Calculated properties

BaSi2O2N2 (Cmc21) by r2SCAN (remark: signs depend on the cell's orientation) -> second-harmonic coefficient (d33) -0.69 pm/V
IrSe2F (P3m1, #156), 193Ir Mössbauer spectroscopy by r2SCAN+rVV10 -> quadrupole splitting (Ir) 2.80 mm/s, field gradient Vzz (Ir) 18.2 ×10²¹ V/m², field gradient's asymmetry (Ir) 0.00
Mn5Ga3 (Cmmm, #65) by r2SCAN + SOC -> magnetic anisotropy constant 0.15 MJ/m³, magnetic anisotropy energy 0.022 meV per magnetic atom
hexagonal CdS (11-20)/BiCuS2 (001) by r2SCAN+rVV10 with HSE06 band edges (remark: this method missed its lab check) -> conduction offset (film less substrate) 0.35 eV
CsReCl6 (R-3, #148) by r2SCAN -> spin wave stiffness 385 meV Å², exchange stiffness 1.4 pJ/m
Cu2Au2Zn3 (R-3m, #166) by r2SCAN -> quadrupole coupling size (Au) 37.2 MHz, highest NQR line (Au) 18.6 MHz
CsLu7S11 (Cmce, #64), based on the r²SCAN-rVV10 crystal structure by G₀W₀@r2SCAN, plus r2SCAN's shift by spin-orbit coupling -> computed band gap 3.4 eV
Ga2CrTe4 (P-3m1) by r2SCAN+rVV10 -> elastic constant (C44) 8.4 GPa
WFeSi (Pnma, #62) by r2SCAN + SOC -> magnetic anisotropy constant 5.86 MJ/m³, magnetic anisotropy energy 1.4 meV per magnetic atom
CsCrP2S7 (C2, #5), temperature: 600 K by r2SCAN -> frequency below which heat is carried in 100 nm grains (50%) 64 cm-1, frequency below which heat is carried in 100 nm grains (90%) 255 cm-1
C6H4BrCu2N5 (Cc) by r2SCAN + SOC (remark: The undoped crystal's own electrons and holes change the coefficient by 10 μV/K or more up to 10¹⁸ per cm³ at 900 K, and the second set's often at heavier doping and lower temperature too. Those values hang on the gap, and on giving electrons and holes the same relaxation time. r2SCAN usually makes a gap too narrow) -> undoped Seebeck coefficient with scattering by density of states (600 K) 207 μV/K, undoped Seebeck coefficient with scattering by density of states (900 K) 29 μV/K
Y2MnCo2 (Immm) by r2SCAN -> mean spins with what they induce (Mn) 3.5 μB, mean spins with what they induce (Co) 0.69 μB